Simulation summary

r²SCAN+rVV10 with dielectric-dependent hybrid r²SCAN band edges predicts that ZnSe(110) on AlAs(110) (remark: this method missed its lab check) has a conduction band offset (ZnSe relative to AlAs) of -0.14 eV.
r²SCAN+rVV10 with dielectric-dependent hybrid r²SCAN band edges predicts that CuGaSe2(110) on GaAs(110) (remark: this method missed its lab check) has a conduction band offset (CuGaSe2 relative to GaAs) of -0.18 eV.